First-principles data

| Formula | Symmetry | Functional | Result |
|---|---|---|---|
| monoclinic BaTa₂O₆ | C2/m | r2SCAN | elastic constant (C46) 14.2 GPa |
| cubic Sc₆Pd₇Al₁₆ | Fm3̄m | r2SCAN | elastic constant (C11) 194 GPa; elastic constant (C12) 87.7 GPa; elastic constant (C44) 81.5 GPa |
| monoclinic Sr₄V₄O₁₁ | Pm | r2SCAN+U | elastic constant (C44) 78.9 GPa; elastic constant (C55) 72.8 GPa; elastic constant (C66) 88.8 GPa; elastic constant (C15) 11.2 GPa; elastic constant (C25) 11.9 GPa; elastic constant (C35) 10.1 GPa |
| orthorhombic MgTiAu₄ | Cmmm | r2SCAN | elastic constant (C44) 61.9 GPa; elastic constant (C55) 13.7 GPa; elastic constant (C66) 65.9 GPa |
| monoclinic La₃Co₄Zn₂ | C2/m | r2SCAN | elastic constant (C44) 19.1 GPa; elastic constant (C55) 17.9 GPa; elastic constant (C66) 14.0 GPa; elastic constant (C15) -9.5 GPa; elastic constant (C25) 7.3 GPa; elastic constant (C35) 17.9 GPa |
| monoclinic Cu₂AlSeS₂ | Cc | r2SCAN | elastic constant (C46) -10.5 GPa |
| tetragonal Hf₅NbFe₄ | P4/mmm | r2SCAN | elastic constant (C11) 254 GPa; elastic constant (C12) 79.5 GPa; elastic constant (C13) 88.1 GPa; elastic constant (C33) 256 GPa; elastic constant (C44) 68.1 GPa; elastic constant (C66) 54.6 GPa |
| LaZnAl | C2/m | r2SCAN | elastic constant (C11) 115 GPa; elastic constant (C12) 26.0 GPa; elastic constant (C13) 23.9 GPa; elastic constant (C22) 117 GPa; elastic constant (C23) 35.1 GPa; elastic constant (C33) 110 GPa |
| tetragonal AgF₂ | I4/mcm | r2SCAN | elastic constant (C11) 83.3 GPa; elastic constant (C12) 44.5 GPa; elastic constant (C13) 54.1 GPa; elastic constant (C33) 111 GPa; elastic constant (C44) 14.9 GPa; elastic constant (C66) 21.1 GPa |
| tetragonal Mg₃PdZn₂ | P4/mmm | r2SCAN | elastic constant (C11) 89.9 GPa; elastic constant (C12) 58.2 GPa; elastic constant (C13) 61.2 GPa; elastic constant (C33) 86.2 GPa; elastic constant (C44) 63.2 GPa; elastic constant (C66) 61.1 GPa |
| rhombohedral Sc(H₂PO₄)₃ | R3c | r2SCAN | elastic constant (C11) 71.4 GPa; elastic constant (C12) 31.9 GPa; elastic constant (C13) 41.7 GPa; elastic constant (C33) 96.3 GPa; elastic constant (C44) 38.8 GPa; elastic constant (C14) -2.9 GPa |
| orthorhombic Na₂PtS₂ | Cmc2₁ | r2SCAN | elastic constant (C11) 154 GPa; elastic constant (C12) 27.3 GPa; elastic constant (C13) 25.5 GPa; elastic constant (C22) 57.4 GPa; elastic constant (C23) 32.9 GPa; elastic constant (C33) 54.4 GPa |
| Y2PdCu3 | Pmm2 | r2SCAN | elastic constant (C44) 13.3 GPa; elastic constant (C55) 25.6 GPa; elastic constant (C66) 25.1 GPa |
| monoclinic Mn₂ZrF₈·6H₂O | C2/c | r2SCAN+U+rVV10 | elastic constant (C11) 87.0 GPa; elastic constant (C12) 33.5 GPa; elastic constant (C13) 36.9 GPa; elastic constant (C22) 74.6 GPa; elastic constant (C23) 33.2 GPa; elastic constant (C33) 73.5 GPa |
| triclinic C₁₆H₁₈Cs₂N₄O₁₂V₂ | P1̄ | r2SCAN+rVV10 | elastic constant (C45) 3.9 GPa; elastic constant (C46) -3.5 GPa; elastic constant (C56) -2.8 GPa |
| orthorhombic La₂AuSn | Amm2 | r2SCAN | elastic constant (C44) 17.7 GPa; elastic constant (C55) 26.5 GPa; elastic constant (C66) 44.9 GPa |
| monoclinic YMg₅Pd₆ | P2/m | r2SCAN | elastic constant (C46) 0.5 GPa |
| triclinic LiTiO(PO₄) | P1̄ | r2SCAN | elastic constant (C24) -11.0 GPa; elastic constant (C25) -5.6 GPa; elastic constant (C26) 7.1 GPa; elastic constant (C34) -9.0 GPa; elastic constant (C35) 5.2 GPa; elastic constant (C36) 2.1 GPa |
| Nb2CrMn | Fm-3m | r2SCAN | elastic constant (C11) 377 GPa; elastic constant (C12) 114 GPa; elastic constant (C44) 50.3 GPa |
| monoclinic Sr₂ScZrO₆ | P2₁/c | r2SCAN | elastic constant (C11) 224 GPa; elastic constant (C12) 113 GPa; elastic constant (C13) 87.3 GPa; elastic constant (C22) 218 GPa; elastic constant (C23) 84.2 GPa; elastic constant (C33) 245 GPa |
| MnPdPtAl | F-43m | r2SCAN | elastic constant (C11) 178 GPa; elastic constant (C12) 170 GPa; elastic constant (C44) 89.1 GPa |
| C3H10CdNO7P | Cc | r2SCAN+rVV10 | elastic constant (C44) 16.9 GPa; elastic constant (C55) 19.9 GPa; elastic constant (C66) 16.7 GPa; elastic constant (C15) -5.9 GPa; elastic constant (C25) 9.3 GPa; elastic constant (C35) 16.5 GPa |
| cubic Ba₂AuAs | Fm3̄m | r2SCAN+rVV10 | elastic constant (C11) 82.6 GPa; elastic constant (C12) 21.5 GPa; elastic constant (C44) 20.7 GPa |
| Pd2IrO6 | Pnnm | r2SCAN | elastic constant (C44) 105 GPa; elastic constant (C55) 75.2 GPa; elastic constant (C66) 183 GPa |